Simulation summary

Formula  System  Theory  Remark  Result
5-layer stack of InSe in AbbA BccB CaaC BccB CaaC stacking  atomic planes listed from the bottom, A/B/C for anions and a/b/c for cations  r2SCAN+rVV10  not checked against measurements  mean electrostatic potential at layer 2's atoms minus layer 1's (from the bottom) 13.1 mV; electron transfer upward from layer 1 to layer 2 0.19 ×10¹² cm⁻²; mean electrostatic potential at layer 3's atoms minus layer 2's (from the bottom) -0.5 mV; electron transfer upward from layer 2 to layer 3 0.34 ×10¹² cm⁻²; mean electrostatic potential at layer 4's atoms minus layer 3's (from the bottom) 2.0 mV; electron transfer upward from layer 3 to layer 4 -0.32 ×10¹² cm⁻²
5-layer stack of H-MoTe2 in AbA BcB CaC BcB AbA stacking  atomic planes listed from the bottom, A/B/C for anions and a/b/c for cations  HSE06 on r2SCAN+rVV10 geometries  not checked against measurements  mean electrostatic potential at layer 2's atoms minus layer 1's (from the bottom) -43.6 mV; mean electrostatic potential at layer 3's atoms minus layer 2's (from the bottom) -50.7 mV; mean electrostatic potential at layer 4's atoms minus layer 3's (from the bottom) 50.7 mV; mean electrostatic potential at layer 5's atoms minus layer 4's (from the bottom) 43.6 mV
6-layer WSe2 with the layer registry AbA/BcB/CaC/BcB/CaC/AbA  atomic planes listed from the bottom, A/B/C for anions and a/b/c for cations  optB86b-vdW  not checked against measurements  mean electrostatic potential at layer 2's atoms minus layer 1's (from the bottom) -41.1 mV; mean electrostatic potential at layer 3's atoms minus layer 2's (from the bottom) -48.9 mV; mean electrostatic potential at layer 4's atoms minus layer 3's (from the bottom) 47.6 mV; mean electrostatic potential at layer 5's atoms minus layer 4's (from the bottom) -49.7 mV; mean electrostatic potential at layer 6's atoms minus layer 5's (from the bottom) -58.5 mV
6-layer stack of WS2 in AbA BcB AbA BcB CaC BcB stacking  atomic planes listed from the bottom, A/B/C for anions and a/b/c for cations  HSE06 on r2SCAN+rVV10 geometries  not checked against measurements  mean electrostatic potential at layer 2's atoms minus layer 1's (from the bottom) -41.1 mV; mean electrostatic potential at layer 3's atoms minus layer 2's (from the bottom) 49.0 mV; mean electrostatic potential at layer 4's atoms minus layer 3's (from the bottom) -49.4 mV; mean electrostatic potential at layer 5's atoms minus layer 4's (from the bottom) -49.3 mV; mean electrostatic potential at layer 6's atoms minus layer 5's (from the bottom) 41.2 mV